Calculated properties

With RPBE on r2SCAN+rVV10 geometries, we obtain for a short-circuited V(001)/PbZr0.5Ti0.5O3(001)/V(001) capacitor with a tetragonal P4mm film (16 cation planes thick, ending in (Zr,Ti)O2 below and PbO above, ordered alloy, bcc V strained to fit the film, single domain) (remark: not checked against measurements; the electrode is strained by up to 5.3%; a band edge is near the Fermi level in r2SCAN+rVV10, so carriers may spill into the film; an interface reacted; carriers spilled into the film in r2SCAN+rVV10, so barriers and fields reflect a pinned band edge, not the interface) an average electron barrier of the two contacts, poled up minus poled down of -0.08 eV.